Within PBEsol, Co1 Fe6 Mn1 (P4/mmm) (uniaxially strained by +0.75% along [001]) is found to have a D(E) averaged from about 0.2 eV below to about 0.2 eV above EF of 1.010 states/eV per atom, a degree of spin polarisation around EF of 33.11 %, a largest local magnetic moment (spin contribution) of 2.270 μ_B, a strain energy Es of 0.296 meV atom⁻¹ and a tension-positive uniaxial stress of 1.271 GPa.
Cu2 Sb1 Y1 (P63/mmc) was studied in r2SCAN, where its D(E) averaged from about 0.2 eV below to about 0.2 eV above EF equals 0.095 states/eV per atom.
Within r2SCAN-L, Pt2SnSi (P21/m) (on the lattice of Pt2GaSi) is found to have a D(E) averaged from about 0.2 eV below to about 0.2 eV above EF of 0.281 states/eV per atom.
Within r2SCAN+SOC, La1 Ni2 Sb2 (I4/mmm) is found to have a D(E) averaged from about 0.2 eV below to about 0.2 eV above EF of 0.385 states/eV per atom.
Fe3Co2Ni (P-3m1) was studied in r2SCAN, where its D(E) averaged from about 0.2 eV below to about 0.2 eV above EF equals 1.152 states/eV per atom, its degree of spin polarisation around EF equals -76.14 % and its largest local magnetic moment (spin contribution) equals 3.057 μ_B.
Within r2SCAN, Ba1 Cu2 Si2 Y1 (P-3m1) is found to have a D(E) averaged from about 0.2 eV below to about 0.2 eV above EF of 0.492 states/eV per atom.
Co2 Ge3 V3 W1 (Amm2) was studied in PBEsol, where its D(E) averaged from about 0.2 eV below to about 0.2 eV above EF equals 0.903 states/eV per atom.
Within PBEsol, Ba2 Ca1 Ru1 Se6 (I4/m) ((001) plane strained biaxially by +2.4%, remaining dimensions unchanged) is found to have a D(E) averaged from about 0.2 eV below to about 0.2 eV above EF of 0.768 states/eV per atom, a degree of spin polarisation around EF of -31.97 %, a largest local magnetic moment (spin contribution) of 0.637 μ_B, a strain energy Es of 12.19 meV atom⁻¹ and an average in-plane normal stress (+ tensile, − compressive) of 2.764 GPa.
Li8 Pt1 (I4/mmm) was studied in rSCAN, where its D(E) averaged from about 0.2 eV below to about 0.2 eV above EF equals 0.365 states/eV per atom.
Within rSCAN, ordered Ta0.5Nb0.5W3 (P4/mmm) is found to have a D(E) averaged from about 0.2 eV below to about 0.2 eV above EF of 0.366 states/eV per atom.
Within optB88-vdW, Nb1 Sn6 V2 (C222) is found to have a D(E) averaged from about 0.2 eV below to about 0.2 eV above EF of 0.665 states/eV per atom, a degree of spin polarisation around EF of 32.64 % and a largest local magnetic moment (spin contribution) of 0.831 μ_B.
Within PBEsol, In2 S1 (C2/m) is found to have a D(E) averaged from about 0.2 eV below to about 0.2 eV above EF of 0.220 states/eV per atom.
Within HSEsol, Al3 Rh1 Zn2 (R-3m) (pressurized to 10 GPa) is found to have a D(E) averaged from about 0.2 eV below to about 0.2 eV above EF of 0.212 states/eV per atom.
Within r2SCAN, Fe3Ir2Ni5 (P3m1) (+3% uniaxial strain along [0001], other dimensions held) is found to have a D(E) averaged from about 0.2 eV below to about 0.2 eV above EF of 1.081 states/eV per atom, a degree of spin polarisation around EF of -52.60 % and a largest local magnetic moment (spin contribution) of 2.903 μ_B.
Within PBEsol+U, Al3 Cu2 Gd1 (P6/mmm) is found to have a D(E) averaged from about 0.2 eV below to about 0.2 eV above EF of 0.262 states/eV per atom, a degree of spin polarisation around EF of 2.81 % and a largest local magnetic moment (spin contribution) of 6.919 μ_B.
Within r2SCAN, Ir3 La4 Zn1 (Pmm2) (uniaxially strained by +1.5% along [100]) is found to have a D(E) averaged from about 0.2 eV below to about 0.2 eV above EF of 0.640 states/eV per atom, a strain energy Es of 1.057 meV atom⁻¹ and a tension-positive uniaxial stress of 0.902 GPa.
Au5 Co1 (P4/mmm) (under biaxial strain of +1.5% in the (001) plane) was studied in PBEsol, where its D(E) averaged from about 0.2 eV below to about 0.2 eV above EF equals 0.742 states/eV per atom, its degree of spin polarisation around EF equals -63.23 %, its largest local magnetic moment (spin contribution) equals 1.753 μ_B, its orbital magnetic moment of the most magnetic element equals 0.058 μ_B, its strain energy Es equals 2.616 meV atom⁻¹ and its average in-plane normal stress (+ tensile, − compressive) equals 1.615 GPa.
body-centered cubic Au was studied in SCAN, where its D(E) averaged from about 0.2 eV below to about 0.2 eV above EF equals 0.272 states/eV per atom and its average electron speed at the Fermi level equals 14.55 10⁵ m/s.
Ge1 In3 Mg4 (P4/mmm) was studied in MS1 (remark: doubtful), where its D(E) averaged from about 0.2 eV below to about 0.2 eV above EF equals 0.379 states/eV per atom.
Within r2SCAN, As6 Hf2 Mo1 (C222) (in the unit cell of Nb2MoAs6) is found to have a D(E) averaged from about 0.2 eV below to about 0.2 eV above EF of 0.617 states/eV per atom.
Within SOGGA, Pt2In3 (P-3m1) (-2% uniaxial strain along [11-20]) is found to have a D(E) averaged from about 0.2 eV below to about 0.2 eV above EF of 0.248 states/eV per atom.
Within N12, Au2 In4 Pd1 (R-3m) is found to have a D(E) averaged from about 0.2 eV below to about 0.2 eV above EF of 0.382 states/eV per atom.
Sc3Ga (Pm-3m) was studied in r2SCAN, where its D(E) averaged from about 0.2 eV below to about 0.2 eV above EF equals 1.663 states/eV per atom, its average electron speed at the Fermi level equals 2.012 10⁵ m/s and its relative total energy (P63/mmc phase taken as zero) equals 24.70 meV atom⁻¹.
Within PBEsol, Ni2Cu2InSb (P-6m2) is found to have a D(E) averaged from about 0.2 eV below to about 0.2 eV above EF of 0.250 states/eV per atom.